Within MACE-MPA-0 (machine-learned potential), MgCdZnO3 (space group P3m1) is found to have an elastic stiffness constant C44 of 53.62 GPa. Within revPBE+D3(BJ), ordered Cs0.5Li0.5Br0.5Cl0.5 (space group P4/nmm) is found to have an elastic stiffness constant C44 of 4.51 GPa, a highest Γ-point phonon frequency of the simulation cell of 398.1 cm⁻¹, an energy of mixing ΔE_mix (reference states: CsLiBr2 and CsLiCl2, both in space group P4/nmm) of 8.110 meV per atom and a VRH Poisson's ratio of 0.297. Within PET-MAD-S 1.6 (machine-learned potential), Ga2Al2SbAs3 (space group R3m) (remark: doubtful: the cell is unstable against strain in DFT) is found to have an elastic stiffness constant C44 of 33.12 GPa, a VRH Poisson's ratio of 0.253, a Vickers hardness HV from an empirical formula of 5.562 GPa, a longitudinal wave velocity of the polycrystalline aggregate of 4.917 km s⁻¹, a polycrystalline transverse sound velocity of 2.828 km s⁻¹ and a ΘD (elastic) of 322.7 K. TiSiC2 (space group R3m) was studied in PET-MAD-S 1.6+D3(BJ) (machine-learned potential), where its elastic stiffness constant C44 equals 66.14 GPa and its VRH Poisson's ratio equals 0.272. Ga3PAsSb (space group P3m1) was studied in DFT (PBE) (remark: doubtful), where its elastic stiffness constant C44 equals 32.75 GPa, its VRH Poisson's ratio equals 0.242, its Vickers hardness HV from an empirical formula equals 5.372 GPa, its longitudinal wave velocity of the polycrystalline aggregate equals 4.629 km s⁻¹, its polycrystalline transverse sound velocity equals 2.700 km s⁻¹ and its ΘD (elastic) equals 305.9 K. Sc4InN5 (space group R-3m) was studied in PET-OMat-S (machine-learned potential), where its elastic stiffness constant C44 equals 106.3 GPa and its VRH Poisson's ratio equals 0.227. Within SevenNet-l3i5 (machine-learned potential), ordered CdSe0.2Te0.8 (space group R3m) is found to have an elastic stiffness constant C44 of 10.55 GPa, a VRH Poisson's ratio of 0.347, a longitudinal wave velocity of the polycrystalline aggregate of 3.102 km s⁻¹, a polycrystalline transverse sound velocity of 1.500 km s⁻¹ and a ΘD (elastic) of 153.3 K. Within MACE-MPA-0 (machine-learned potential), BiRuO3 (space group R3c) is found to have an elastic stiffness constant C44 of 48.16 GPa. TiCoNi2Al2 (space group P3m1) was studied in SevenNet-0 (machine-learned potential), where its elastic stiffness constant C44 equals 34.93 GPa. Rh2CoNiTi4 (space group P4/mmm) was studied in PET-OMat-S (machine-learned potential), where its elastic stiffness constant C44 equals 54.22 GPa, its highest Γ-point phonon frequency of the simulation cell equals 311.0 cm⁻¹ and its VRH Poisson's ratio equals 0.425. Within DFT (LDA), As3P (space group R-3m) is found to have an elastic stiffness constant C44 of 64.24 GPa, an enthalpy of mixing ΔH_mix with respect to pure R-3m arsenic and R-3m phosphorus of 32.86 meV per atom, a VRH Poisson's ratio of 0.208, a longitudinal wave velocity of the polycrystalline aggregate of 4.771 km s⁻¹, a polycrystalline transverse sound velocity of 2.897 km s⁻¹ and a ΘD (elastic) of 354.9 K. Within DFT (PBEsol), ordered KTa0.5Nb0.5O3 (space group P4/mmm) is found to have an elastic stiffness constant C44 of 97.11 GPa, a VRH Poisson's ratio of 0.239, a longitudinal wave velocity of the polycrystalline aggregate of 7.867 km s⁻¹, a polycrystalline transverse sound velocity of 4.606 km s⁻¹ and a ΘD (elastic) of 652.0 K.